At the transition-state theory on rev-vdW-DF2//r2SCAN+rVV10 level, the reaction O-SnMe(NMe2)2* + H2O → O-SnMe(NMe2)(OH)* + HNMe2 (co-reactant's ligand exchange; following O-H* + SnMe(NMe2)3 → O-SnMe(NMe2)2* + HNMe2; the grafted Sn is bonded to two O of the surface) on amorphous InGaZnO<sub>4</sub> with 6.9 OH/nm² (1.16 nm² supercell) (remark: r2SCAN+rVV10 missed its lab check on barriers; a higher saddle may lie on the way; one patch of a glass that a learned potential made) shows a log10 of the rate of crossing the barrier in s⁻¹ (from the gas at 1 Torr, per free site, 200 °C) of 4.8, a log10 of the rate of crossing the barrier in s⁻¹ (from the gas at 1 Torr, per free site, 300 °C) of 4.3, a log10 of the rate of crossing the barrier in s⁻¹ (from the gas at 1 Torr, per free site, 400 °C) of 3.9, a log10 of the rate constant of crossing the barrier in s⁻¹ (from the adsorbed state, 100 °C) of 5.5, a log10 of the rate constant of crossing the barrier in s⁻¹ (from the adsorbed state, 200 °C) of 6.9 and a log10 of the rate constant of crossing the barrier in s⁻¹ (from the adsorbed state, 300 °C) of 7.8. At the r2SCAN level, the T2 (I3) stacking fault on (0001) in InP in P6<sub>3</sub>mc (remark: not checked against measurements) shows a fault energy of -22.5 mJ/m² and a fault energy before relaxation of -22.0 mJ/m². According to r2SCAN ΔSCF on r2SCAN+rVV10 geometries, a Si atom (in C3H9Si; bonded to 3 C, and to O of the surface) of the adsorbed product of the step SiMe3(NMe2) → SiMe3* + NMe2* on (0001) face of ruthenium with 25% of its hcp hollows filled by oxygen in a 2×2 superstructure (areal coverage of 0.99 per square nanometer) (remark: not checked against measurements; the product may have lower forms) has a core-level Si 2p3/2 binding-energy shift (relative to Si bonded to N and 3 C in gaseous SiMe3(NMe2), after adding the adsorbate-free surface's work function) of 0.06 eV, an initial-state part of the Si 2p3/2 shift (relative to Si bonded to N and 3 C in gaseous SiMe3(NMe2), after adding the adsorbate-free surface's work function) of 1.71 eV and a final-state (screening) part of the Si 2p3/2 shift (relative to Si bonded to N and 3 C in gaseous SiMe3(NMe2), after adding the adsorbate-free surface's work function) of -1.65 eV. At the PBEsol ΔSCF on r2SCAN+rVV10 geometries level, a C atom (in C5HF6O2, which has no bond to the surface; bonded to H and 2 C) of reacted hexafluoroacetylacetone (enol) (split into C5HF6O2 (with no bond to the surface) and H (on O)) on hydroxylated alpha-phase Al<sub>2</sub>O<sub>3</sub> (0001) with 15.3 × 10¹⁴ bridging OH groups per cm² (areal coverage of 0.73 per square nanometer) (remark: its lab check passed, but had no case like this; other products may be lower) shows a core-level C 1s binding energy (from the vacuum level of the adsorbate-free surface, calibrated to one measured line) of 288.99 eV. According to CCSD(T)//ωB97X-D3(BJ), gaseous CHF2CF2 (name: 1,1,2,2-tetrafluoroethyl radical) has an adiabatic ionization energy of 8.90 eV and an adiabatic electron affinity of 1.64 eV. According to RPBE on r2SCAN geometries, slip by 1/3[11-20] on the (0001) plane in MoC in P-6m2 (remark: not checked against measurements) has a unstable stacking fault energy (relaxed only along the normal) of 3488 mJ/m². At the optB86b-vdW level, a 4-layer stack of InSe in AbbA CaaC BccB CbbC stacking (stacking sequence read from the bottom up, capital letters denote anions) (remark: not checked against measurements) shows a lattice constant (fixed at the lone layer's) of 4.022 Å, an interlayer binding energy (per interface) of 18.72 meV/Å², an electrostatic potential step (vacuum above minus below) of 12.2 mV and an out-of-plane 2D polarization (positive upward) of 0.108 pC/m. At the r2SCAN level, CoSi<sub>2</sub> in Fm-3m (fluorite-type structure, under a constant hydrostatic pressure of 4 GPa, in shear on (001) along [110], other stresses relaxed, stress and strain counted from the hydrostatic state) (remark: past the first instability in r2SCAN) shows a strain enthalpy (at 14% shear strain) of 70.7 meV/atom.